Calculated properties

| Crystal | Space group | Case | Theory | Remark | Result |
|---|---|---|---|---|---|
| freestanding (010)-oriented antipolar Pbca Hf0.5Zr0.5O2 thin film with a thickness of 5 cation layers | - | bare slab with cations ordered in alternating Hf and Zr planes, Miller indices for a 10.0 × 5.2 × 5.1 Å cell | PBEsol on r2SCAN+rVV10 geometries | not checked against measurements; it may have no barrier to the lower form; only metastable | specific surface energy (mean of both faces) 1.69 J/m2; energy measured from that of the bulk P21/c monoclinic structure 577.4 meV per cation; absolute vacuum-level difference between the two surfaces 0.80 eV |
| monoclinic ZrO2 | P2_1/c | C-F pair (C(O)–F(O)), charge 0, spin 1/2, on the O site with 4 Zr at a mean 2.21 Å and the O site with 3 Zr at a mean 2.09 Å, about C1 symmetry, nucleus: C with 4 Zr at 2.20 to 2.27 Å, part of the defect and with the most spin | r2SCAN on HSE06 geometries | this charge is never the stable one | site spin magnetisation (Voronoi-cell integration) 0.669 electrons |
| amorphous mixed oxide of indium, gallium and zinc in the atomic proportions 2:1:2 | - | O atom (bonded to 3 In and 1 Zn at 2.09 to 2.49 Å), pristine, quenched model 6 | HSE06 on r2SCAN geometries | such values missed their lab check; a learned potential made the glass | ¹⁷O quadrupolar coupling constant C_Q 4.99 MHz |
| fluorine interstitial (F_i) in a-In-Ga-Zn-O with In:Ga:Zn = 3:1:2 | - | mean value over the sites | HSE06 (relaxed in HSE06) + transition-state theory with r2SCAN prefactors | a learned potential made the glass; not checked against measurements; a lower hop is often missed; one hop doesn't show how mobile it is | log₁₀ of the minimum-barrier F site-to-site hop rate (per s), charge -1, at 100 °C -1.0; log₁₀ of the minimum-barrier F site-to-site hop rate (per s), charge -1, at 250 °C 3.0; log₁₀ of the minimum-barrier F site-to-site hop rate (per s), charge -1, at 400 °C 5.2 |
| otherwise clean (110)-oriented InP surface | - | reaction CH3* + H* → CH4(g) (recombinative desorption) at two top atoms that face each other across a trough (In-CH3 and P-H), 1.47 nm² surface cell | r2SCAN+rVV10 | - | zero-point vibrational energy correction to the barrier height -0.07 eV; ZPE correction to the reaction energy, with separated products as the final state 0.04 eV |
| γ-InSe (R3m) with Zn on 6.25% of the In sites (1.1×10²¹ cm⁻³) | - | bulk layered crystal, periodic array of neutral dopants, site beside 3 Se and 1 In (in its layer's lower half, along z), at the undoped r2SCAN+rVV10 lattice, site symmetry 3m, no spin-orbit coupling | TASK on r2SCAN+rVV10 geometries | not checked against measurements; another form is close in energy, and other methods may prefer it | VBM position above EF 0.351 eV; height of the conduction-band minimum (CBM) above the Fermi energy 1.740 eV |
| In-site Fe near the a-HfO2/a-In2O3 interface | - | 3.0 angstroms inside the In2O3 (amorphous) from interface 1 | hybrid DFT (HSE06) | one site in one model; the glass itself may hold the carrier; includes a wider rearrangement of the stack; involves a charge at which the stack's own anions bond to each other | (+3/+2) charge transition level above the a-In2O3 VBM 1.33 eV; (+3/+1) charge transition level above the a-In2O3 VBM 1.59 eV; (+2/0) charge transition level above the a-In2O3 VBM 1.58 eV |
| TiSi2 | Fddd | free-standing 1.24 nm thick (010) film, with a the shortest axis and c the longest, 18 atomic layers, both faces Si-terminated and cut 0.72 Å above the next Ti layer, with 4.9 Cl atoms/nm² adsorbed in an ordered layer on the top face, 300 K, current along [100] | RPBE on rescaled r2SCAN geometries | not checked against measurements | Sharvin conductance per unit width 7.23 G₀/nm; Sharvin conductance per unit cross section GSh/A 0.449 ×10¹⁵ S/m²; conductance per unit cross section relative to bulk in the ballistic limit 0.679; bulk-normalized conductivity (CRTA, same τ as bulk) 0.459; ballistic conductance ratio G/G_clean (same crystallographic direction) 0.784 |
| a free-standing (010) film of 6 cation layers cut from polar orthorhombic (Pmn21) HfO2 | - | indexed on a 3.4 × 5.1 × 3.8 Å cell, with 2 H2O taken up on each face per 26 Å² cell | HSE06 on r2SCAN+rVV10 geometries | not checked against measurements | E_form from bulk monoclinic P21/c and free molecular H2O at 0 K 173.2 meV per cation; polymorph energy of the bulk from which the slab was cut, measured from the monoclinic (P21/c) bulk 135.6 meV per cation |
| a single Zn adatom at an A step (with a square microfacet) of Co(0001) | - | - | transition-state theory on RPBE | the same calculation in r2SCAN+rVV10 missed its lab check on barriers | k_hop,down per path (T = 25 °C) 1e+08 s⁻¹; k_hop,down per path (T = 100 °C) 7.5e+08 s⁻¹; k_hop,down per path (T = 250 °C) 7.2e+09 s⁻¹; k_hop,down per path (T = 400 °C) 2.5e+10 s⁻¹ |
| β-Si3N4(0001) terminated with 6.0 NH2 and 6.0 NH groups per nm² | - | reaction N-H* + Sn(tBu)(NMe2)3 → N-Sn(tBu)(NMe2)2* + HNMe2 (first ligand exchange), 1.50 nm² supercell | HSE06-D3(BJ)//r2SCAN+rVV10 | r2SCAN+rVV10 missed its lab check on barriers | E_act (adsorbed reactants → TS) 1.32 eV; transition-state energy relative to the separated reactants 0.27 eV; reverse activation barrier Ea,r with respect to the adsorbed products 0.28 eV |
| alpha-TeO2 | P4_12_12 | Se replacing O | DD-RSH-CAM | - | closest selenium–oxygen distance, charge state +4 1.69 Å; off-center displacement of Se (charge state +4) 1.08 Å; closest selenium–oxygen distance, charge state +2 1.80 Å; off-center displacement of Se (charge state +2) 0.77 Å; closest selenium–tellurium distance, charge state 0 2.44 Å; off-center displacement of Se (charge state 0) 0.50 Å |